Computed values

missing oxygen atom in a low-density amorphous InGaZnO4 network of 5.53 g/cm³, structure 7, 168 atoms per cell, E_F = E_C, μ = ½E(O2) by HSE06 (relaxed in HSE06) (remark: a learned potential made the glass; not checked against measurements) → formation energy of the energetically most favourable site, charge +2 2.40 eV